Task: estimate the r2SCAN+U result for Ni$_{2}$Co$_{3}$O$_{8}$ [No. 2].
Answer: Bader partial charge averaged over Ni sites 1.42 e, Bader partial charge averaged over Co sites 1.60 e and Bader partial charge averaged over O sites -0.96 e

Task: estimate the r2SCAN+rVV10 result for Rb$_{2}$Ag$_{2}$BaCl$_{6}$ [No. 12].
Answer: Bader partial charge averaged over Rb sites 0.88 e, Bader partial charge averaged over Ag sites 0.55 e, Bader partial charge averaged over Ba sites 1.60 e and Bader partial charge averaged over Cl sites -0.74 e

Q: What does r2SCAN give for CrCoRu$_{2}$ [No. 123]?
A: The Bader partial charge averaged over Cr sites is 0.83 e, the Bader partial charge averaged over Co sites is -0.01 e and the Bader partial charge averaged over Ru sites is -0.41 e.

Q: What does r2SCAN give for LaMgPt2 [R-3m]?
A: The Bader partial charge averaged over La sites is 1.64 e, the Bader partial charge averaged over Mg sites is 1.56 e and the Bader partial charge averaged over Pt sites is -1.60 e.